First-principles data

We ran r²SCAN on PbBiO2F (P21/m, monoclinic) and found that its lowest optical phonon at the zone centre (negative if imaginary) is 47.35 cm⁻¹, its mean electronic relative permittivity is 4.622 and its long-wavelength refractive index (mean over directions) is 2.150.